DFT-PBEsol run on otherwise H-covered Si(001)-2×1, band of the twist of GeH2 bonded to Ge and Si (mixed with the wag of GeH2 bonded to Ge and Si; one mode per cell) at the reacting site after the step Ge2H6(g) → Ge2H5* + H* (at the two atoms of one dimer (bare Si and bare Si)), 2.4 nm² cell (remark: the product may have lower forms) finished: band position (harmonic approximation) = 614 cm⁻¹
HSE06 at r²SCAN's lattice run on CuAu-I ordered InGaAs2, nearest-neighbor Te_{As}–C_{As} pair, In and Ga in alternate (001) planes (the real alloy is mostly random), charge 0, Cs symmetry, local vibrational mode: the 2nd highest of 3, mainly a stretch of Ga-C finished: harmonic vibrational frequency (64-site supercell, single k-point) = 559 cm⁻¹
r²SCAN+rVV10 run on α-cristobalite SiO2(101) with 4.9 single silanols per nm², gain peak (mostly the scissor of CH2 bonded to two C; the lower in wavenumber of 2 such) in the infrared difference spectrum (after less before, reacting groups only, field normal to the surface, 20 cm-1 line width) of the step O-H* + Ir(EtCp)(cod) → O-Ir(cod)* + EtCpH (cod = 1,5-cyclooctadiene), 1.6 nm² cell (remark: such values missed their lab check in r2SCAN+rVV10; the product may have lower forms) finished: band position (harmonic approximation) = 1452 cm⁻¹
DFT-PBEsol run on bare (110) facet of GaAs, band of the Ga-N stretch of N bonded to two C and Ga (mixed with the skeletal bend at N bonded to two C and Ga; the higher in wavenumber of 2 such; one mode per cell) at the reacting site after the step SiMe3(NMe2) → SiMe3* + NMe2*, A_cell = 1.4 nm² (remark: the product may have lower forms) finished: band position (harmonic approximation) = 521 cm⁻¹
rev-vdW-DF2 run on amorphous InGaZnO4 slab bearing 6.9 OH per square nanometer of surface, band of the Ga-O stretch of OH bonded to Ga (one mode per cell) at the reacting site before the step O-AlCl2* + H2O → O-AlCl(OH)* + HCl (earlier: AlCl3 monomer binds at O-H and loses Cl as HCl), A_cell = 1.2 nm² (remark: such values missed their lab check in r2SCAN+rVV10; one small patch, and a learned potential made the glass) finished: band position (harmonic approximation) = 596 cm⁻¹
r²SCAN+rVV10 run on β-Si3N4(0001) surface terminated with 6.0 NH2 and 6.0 NH per nm², band of the wag of NH2 bonded to Hf and Si (mixed with the Si-N stretch of NH bonded to Hf and Si; the higher in wavenumber of 2 such; 2 modes per cell) at the reacting site after the step N-H* + N-HfCl3* → (N)2HfCl2* + HCl (earlier: HfCl4 binds at N-H and loses Cl as HCl), A_cell = 1.5 nm² (remark: such values missed their lab check in r2SCAN+rVV10; the product may have lower forms) finished: harmonic vibrational frequency (intensity-weighted average) = 873 cm⁻¹
r²SCAN+rVV10 run on (0001)-oriented hexagonal La2O3 with a hydroxylated surface (OH coverage: 10.0 nm⁻²), band of the O-H stretch of hydrogen-bonded OH bonded to Hf and two La (one mode per cell) at the reacting site before the step O-H* + O-HfCl3* → (O)2HfCl2* + HCl (earlier: HfCl4 binds at O-H and loses Cl as HCl), A_cell = 1.2 nm² (remark: such values missed their lab check in r2SCAN+rVV10; one of several forms of this termination) finished: band position (harmonic approximation) = 3609 cm⁻¹, harmonic wavenumber after deuteration (H → D) = 2627 cm⁻¹
r²SCAN+rVV10 run on clean Ir(111) surface, band of the Ir-H stretch of IrH bonded to 9 Ir (one mode per cell) at the reacting site before the step Cl* + H* → HCl (earlier: HCl dissociates at a bond to H), A_cell = 1.0 nm² (remark: such values missed their lab check in r2SCAN+rVV10) finished: band position (harmonic approximation) = 2192 cm⁻¹, anharmonic vibrational frequency in the Morse approximation = 2108 cm⁻¹, harmonic wavenumber after deuteration (H → D) = 1554 cm⁻¹